SnTi₄C₃ (space group P6₃/mmc) / DFT (r2SCAN) / ρ_calc 5.76 g/cm3 / atomisation energy per atom 6.52 eV per atom / DOS(E_F) 0.326 per eV per atom
ThCa₂F₆ (space group P6₃/mmc) / r2SCAN+rVV10 / ρ_calc 5.48 g/cm3 / energy above the convex hull of competing phases 132 meV per atom / atomisation energy per atom 5.75 eV per atom